Computed values

BeCu2SiS4 (space group I-42m), +3% isotropic strain within the (100) plane
functional: r2SCAN+D4
energy relative to the unstrained cell: 10.97 meV/atom
mean in-plane stress, positive in tension: 3.475 GPa

Al2GeS (space group I-42d), -1% isotropic strain within the (110) plane
functional: DFT (LDA)
energy relative to the unstrained cell: 1.940 meV/atom
mean in-plane stress, positive in tension: -1.479 GPa

TiGeO4 (space group I-4m2), biaxially strained by -3.6% in the (110) plane, cell otherwise fixed
functional: optB88-vdW
remark: doubtful: the cell isn't fully relaxed
energy relative to the unstrained cell: 37.88 meV/atom
mean in-plane stress, positive in tension: -16.14 GPa

MgS (space group P4_2/mnm), -1% isotropic strain within the (110) plane
functional: DFT-r2SCAN
energy relative to the unstrained cell: 1.522 meV/atom
mean in-plane stress, positive in tension: -1.015 GPa

Cd2GeSe4 (space group I-42m), biaxially strained by +2.4% in the (001) plane, cell otherwise fixed
functional: DFT-PBEsol
energy relative to the unstrained cell: 5.592 meV/atom
mean in-plane stress, positive in tension: 1.292 GPa

In2BP3 (space group I-4m2), -2.4% isotropic strain within the (001) plane
functional: DFT-PBEsol
energy relative to the unstrained cell: 9.864 meV/atom
mean in-plane stress, positive in tension: -3.328 GPa

PtNiCuAl3 (space group P3m1), +2.4% uniaxial strain along [1-100], other dimensions held
functional: DFT-HSE06
remark: doubtful
energy relative to the unstrained cell: 6.297 meV/atom

cubic ZnTe, +1.5% isotropic strain within the (111) plane
functional: Stillinger-Weber (force field)
energy relative to the unstrained cell: 3.505 meV/atom
mean in-plane stress, positive in tension: 1.341 GPa

AgPbSeF (space group P4/nmm), -1.5% isotropic strain within the (001) plane
functional: r2SCAN+rVV10+SOC
energy relative to the unstrained cell: 2.559 meV/atom
mean in-plane stress, positive in tension: -1.405 GPa

pyrochlore Sc2Si2O7 (space group Fd-3m), -3% isotropic strain within the (111) plane
functional: rigid-ion Morse (force field)
energy relative to the unstrained cell: 5.313 meV/atom
mean in-plane stress, positive in tension: -3.778 GPa

PbCdSn2Se4 (space group P2/m), -0.8% isotropic strain within the (001) plane
functional: DFT-PBEsol
energy relative to the unstrained cell: 0.745 meV/atom
mean in-plane stress, positive in tension: -0.580 GPa

GaAlN2 (space group Pmmn), -1% isotropic strain within the (100) plane
functional: DFT-PBEsol
energy relative to the unstrained cell: 3.532 meV/atom
mean in-plane stress, positive in tension: -6.354 GPa